Simulation summary

[PBEsol] Sc3HfCu2 (P4/mmm), neutral antisite Sc on the Hf sublattice (ScHf), 24-atom supercell, referenced to the pure elements: E_f = 0.1 eV
[OFR2] RbAgGaF6 (100) surface (C2), 11.5 Å thick film (remark: doubtful: the gap is so narrow that the bands may be crossed or inverted): theoretical bandgap = 0.1 eV